Simulation summary

Formula	Space group	Case	Functional	Remark	DOS within ~0.4 eV of EF [states/eV per atom]
Pd7SnP2Te2	I4/mmm	point defect As_Te, 1 in 4	HSEsol	doubtful: the average over energy may be far from the value at the Fermi level itself, and can even change the other way	0.279
YRuP	P-62m	neutral point defect H_i, 27-atom cell	sX-LDA	-	0.252
Ag9ZnIn2	P4/mmm	-	r2SCAN+D3(BJ)+SOC	-	0.289
ZrPdNiSn	F-43m	point defect Hf_Zr, 1 in 8	HSE	-	0.327